Calculated properties

a-InGaO (In:Ga = 1:1), In atom (bonded to 5 O; 3.50 Å from the defect) at an O vacancy with one H 2.1 Å away (charge -1; as H on metal; the missing O was bonded to 1 In and 2 Ga; the metals nearest to the vacant site are Ga at 1.4 Å, In at 1.7 Å, Ga at 2.5 Å, Ga at 3.4 Å and Ga at 3.4 Å) by HSE06 on r²SCAN geometries (remark: such values missed their lab check, which had only other elements; a learned potential made the glass; the structure isn't a minimum in HSE06; metals trap two of the electrons, and in HSE06 such forms are almost never as stable as charge +1) -> C_Q (e²qQ/h) of ¹¹⁵In 127 MHz
amorphous phase of In-Ga-Zn-O with 10:1:1 cation stoichiometry, In atom (bonded to 5 O; 2.70 Å from the defect) at an O vacancy (charge +2; the missing O was bonded to 4 In; nearest metals In at 2.1 Å, In at 2.2 Å, In at 2.5 Å, In at 2.7 Å and In at 3.0 Å) by r²SCAN (remark: such values missed their lab check, which had only other elements; a learned potential made the glass; includes a lasting rearrangement of the glass) -> C_Q (e²qQ/h) of ¹¹⁵In 157 MHz, EFG asymmetry parameter η 0.45
amorphous In-Ga oxide (In:Ga = 3:1), In atom (bonded to 5 O; to 6 O without the defect; 2.77 Å from the defect) at an O vacancy holding one H (charge +1; as H on metal; the missing O was bonded to 3 In and 1 Ga; nearest metals Ga at 1.8 Å, In at 2.2 Å, In at 2.3 Å, In at 2.8 Å and Ga at 3.4 Å) by LAK on r²SCAN geometries (remark: such values missed their lab check, which had only other elements; a learned potential made the glass) -> C_Q (e²qQ/h) of ¹¹⁵In -189 MHz
amorphous In2O3, In atom (neighbours O at 2.13, 2.16, 2.16, 2.21 and 2.22 Å; H at 1.89 Å; nearest metal In at 3.01 Å; 1.89 Å from the defect) at two interstitial H from a split H2 (charge 0; as one H on metal and a hydroxyl; the metals nearest to either H are In at 1.9 Å, In at 2.1 Å, In at 2.6 Å, In at 2.6 Å and In at 3.1 Å) by HSE06 on r²SCAN geometries (remark: such values missed their lab check, which had only other elements; a learned potential made the glass; includes a lasting rearrangement of the glass) -> C_Q (e²qQ/h) of ¹¹⁵In -149 MHz, EFG asymmetry parameter η 0.30